T-phase (P42/nmc) Hf0.5Zr0.5O2 (100) film with 12 layers of metal ions and vacuum on both sides, indexed on a 3.6 × 3.6 × 5.2 Å cell, Hf and Zr in alternate planes, bare / LDA on r2SCAN+rVV10 geometries (remark: not checked against measurements) / absolute vacuum-level difference between the two surfaces: 0.01 eV